DFT results

| Crystal | Space group | Theory | Net magnetic moment [μB/atom] |
|---|---|---|---|
| CaMnGe2O6 | C2/c | r2SCAN+U | 0.00 |
| LiCr2F6 | C2 | r2SCAN | 0.78 |
| ThCl4 | I422 | r2SCAN+rVV10 | 0.00 |
| Cu2HfCl4F2 | #69 | r2SCAN+rVV10 | 0.00 |